First-principles data

## V$_{2}$ThCdO$_{8}$ [I$\bar{4}$m2]
r²SCAN results
formation energy: -2.8 eV/atom

## LiTlTiO3 [Cmcm]
r²SCAN results
formation energy: -2.4 eV/atom

## Zn$_{3}$Ni$_{2}$Y$_{2}$ [C2/m]
r²SCAN results
formation energy: -0.4 eV/atom

## PuNp$_{6}$N$_{12}$ [R$\bar{3}$]
r²SCAN results
formation energy: -1.4 eV/atom

## TiCdRb$_{2}$S$_{4}$ [Pmmn]
r²SCAN+rVV10 results
formation energy: -1.3 eV/atom

## Ga$_{5}$IrRu$_{4}$ [P4/mmm]
r²SCAN results
formation energy: -0.4 eV/atom

## hemisodium phosphate (Na(H$_{3}$PO$_{4}$)(H$_{2}$PO$_{4}$)) [P2$_{1}$/c]
r²SCAN results
formation energy: -1.8 eV/atom
expt.: Na(H3PO4)(H2PO4) (phase not stated): formation enthalpy -1.818 eV/atom (298 K)

## Ni$_{3}$Mn [R$\bar{3}$m]
r²SCAN results
formation energy: -0.2 eV/atom

## Zn$_{3}$AgPd$_{4}$La$_{2}$ [P$\bar{4}$m2]
r²SCAN results
formation energy: -0.6 eV/atom

## Sn$_{2}$InMg [P4/mmm]
r²SCAN results
formation energy: 0.0 eV/atom

## Pt$_{3}$NaB [P6/mmm]
r²SCAN results
formation energy: -0.5 eV/atom

## La2MgPd3Sb4 [P-4m2]
r²SCAN results
formation energy: -0.9 eV/atom

## TcAgTlCl$_{6}$ [P$\bar{3}$1c]
r²SCAN+rVV10 results
formation energy: -1.0 eV/atom

## AmYbRa$_{2}$O$_{6}$ [Fm$\bar{3}$m]
r²SCAN results
formation energy: -3.0 eV/atom

## Fe$_{3}$V$_{4}$Ti$_{2}$C$_{3}$ [C2/c]
r²SCAN results
formation energy: -0.4 eV/atom

## Sr4YTe5 [I4/m]
r²SCAN+rVV10 results
formation energy: -1.9 eV/atom

## Pd$_{2}$Sr$_{3}$O$_{6}$ [C2/c]
r²SCAN results
formation energy: -2.0 eV/atom

## AmBiO$_{2}$Cl$_{2}$ [P4mm]
r²SCAN results
formation energy: -2.2 eV/atom

## EuFrPS$_{4}$ [P2$_{1}$/m]
r²SCAN+rVV10 results
formation energy: -1.4 eV/atom

## Hf$_{2}$AsSe$_{6}$ [C2/m]
r²SCAN+rVV10 results
formation energy: -1.0 eV/atom

## PdMgCuO$_{4}$ [Imma]
r²SCAN+U results
formation energy: -1.4 eV/atom

## La4BiSb2Se [P2/m]
r²SCAN+rVV10 results
formation energy: -1.7 eV/atom

## Sc$_{6}$TeO$_{12}$ [R$\bar{3}$]
r²SCAN results
formation energy: -3.3 eV/atom

## AmCs$_{4}$O$_{4}$ [C2/m]
r²SCAN results
formation energy: -1.9 eV/atom

## PdAgSe$_{4}$ [P2/m]
r²SCAN results
formation energy: -0.2 eV/atom

## GaAgBa$_{4}$ [P4/mmm]
r²SCAN+rVV10 results
formation energy: -0.2 eV/atom

## Cd$_{2}$RbCs$_{2}$Br$_{7}$ [I4/mmm]
r²SCAN+rVV10 results
formation energy: -1.6 eV/atom

## K2TbErTe4 [P2/m]
r²SCAN+rVV10 results
formation energy: -1.6 eV/atom

## Rh$_{3}$NiFe$_{4}$ [I4/mmm]
r²SCAN results
formation energy: -0.1 eV/atom

## AgCaSi$_{2}$ [Cmcm]
r²SCAN results
formation energy: -0.3 eV/atom

## C$_{15}$H$_{11}$NO$_{2}$S [P$\bar{1}$]
r²SCAN+rVV10 results
formation energy: -0.1 eV/atom

## C$_{20}$H$_{24}$N$_{2}$O$_{6}$S$_{2}$ [P$\bar{1}$]
r²SCAN+rVV10 results
formation energy: -0.3 eV/atom